First-principles data

formula & symmetry & theory & result \\
\hline
Zr2Mn3Ga & R-3m & r2SCAN & ⟨q_Bader⟩(Zr) 1.12 e; ⟨q_Bader⟩(Mn) -0.44 e; ⟨q_Bader⟩(Ga) -0.93 e \\
EuCrAmSnO6 & F-43m & r2SCAN+U & ⟨q_Bader⟩(Eu) 1.81 e; ⟨q_Bader⟩(Cr) 1.90 e; ⟨q_Bader⟩(Am) 1.94 e; ⟨q_Bader⟩(Sn) 2.62 e; ⟨q_Bader⟩(O) -1.38 e \\
Au3Ga4InSr2 & P-4m2 & r2SCAN & ⟨q_Bader⟩(Sr) 1.42 e; ⟨q_Bader⟩(Au) -1.18 e; ⟨q_Bader⟩(In) 0.07 e; ⟨q_Bader⟩(Ga) 0.16 e \\
MnPt6Ag & P4/mmm & r2SCAN & ⟨q_Bader⟩(Mn) 1.15 e; ⟨q_Bader⟩(Pt) -0.25 e; ⟨q_Bader⟩(Ag) 0.33 e \\